Calculated properties

- tetragonal Na2Ta4W5H11 (space group I-4m2): r²SCAN, harmonic lowest optical phonon at Γ (negative if imaginary) by r2SCAN 32 cm⁻¹, highest phonon at Γ without the LO shift by r2SCAN 1802 cm⁻¹, lowest phonon among the waves that double the cell (negative if imaginary) by r2SCAN -18 cm⁻¹, top of the phonon spectrum by r2SCAN 1841 cm⁻¹
- tetragonal K2AgMgF6 (space group P4/mmm): r2SCAN meta-GGA largest atomic moment 0.29 μB, magnetisation 0.00 T, lead of parallel spins over the best other order -18 meV per magnetic atom
- LiReNF5 (space group P-1): r2SCAN meta-GGA density 4.48 g/cm³, cohesive energy 4.55 eV/atom
- orthorhombic CrTiOCl7 (space group Fmm2): DFT (PBE) density 1.44 g/cm³, energy above competing phases 2 meV/atom, cohesive energy 3.65 eV/atom
- cubic Tm6TlIn (space group Fm-3m): r2SCAN meta-GGA (remark: 4f moments left out) largest atomic moment 0.35 μB, magnetisation 0.17 T, size of the spin polarisation at Fermi level 51 %, lead of parallel spins over the best other order 19 meV per magnetic atom
- LuRuO4 (space group P21/c), transition: Néel: r²SCAN fit to orders mean-field Néel temperature by the fit to orders 223 K, Curie-Weiss temperature by the fit to orders -377 K, magnon bandwidth by the fit to orders 46 meV, magnon speed by the fit to orders 17.8 km/s
- rhombohedral CoHfF6 (space group R-3m): r²SCAN+U density 4.46 g/cm³
- orthorhombic Mg5Po3Te2 (space group Cmc21): HSE06 hybrid DFT theoretical band gap 2.38 eV
- monoclinic K2V4O11 (space group C2/m): r²SCAN+rVV10 volume 13.0 Å³/atom
- beta-ZrNCl, (0001) slab: r²SCAN+rVV10 surface energy 0.12 J/m2
- monoclinic BiMnO2(OH) (space group Cc): BEEF-vdW volume 14.1 Å³/atom
- rhombohedral LiBaN (space group R-3m): rev-vdW-DF2 density 4.23 g/cm³, states at Fermi level 0.252 per eV per atom
- monoclinic CrSbF8 (space group C2/c): r²SCAN+U formation energy -2.64 eV/atom
- orthorhombic La8(CN2)11I2 (space group Imm2): r²SCAN+rVV10 volume 15.7 Å³/atom
- ScHCl (space group R-3m): vdW-DF3-opt2 volume 15.1 Å³/atom
- monoclinic KBe2AlF8 (space group C2/m): r2SCAN meta-GGA volume 12.9 Å³/atom
- tetragonal Li2Sn5 (space group P4/mbm): r2SCAN meta-GGA theoretical band gap 0.00 eV
- tetragonal LiCo2AsP (space group P4/mmm): r2SCAN meta-GGA bulk modulus 108 GPa
- tetragonal Ti2GeO6 (space group P42/mnm): r2SCAN meta-GGA electronic permittivity by r2SCAN 5.96
- rhombohedral SnBi2 (space group R3m): r2SCAN meta-GGA density 7.83 g/cm³, energy above competing phases 38 meV/atom, cohesive energy 2.57 eV/atom, states at Fermi level 0.10 per eV per atom
- tetragonal Li3Rh3In2 (space group I-42d), spin-unpolarized: r2SCAN meta-GGA formation energy -0.41 eV/atom
- RhSn4 (space group I41/amd): DFT (PBE) net magnetic moment 0.00 μB/atom
- triclinic MnV2O7 (space group P-1): r²SCAN+U net magnetic moment 0.00 μB/atom
- orthorhombic BaMnP2 (space group Imm2): r2SCAN meta-GGA density 4.53 g/cm³, energy above competing phases 85 meV/atom, cohesive energy 3.96 eV/atom, states at Fermi level 0.07 per eV per atom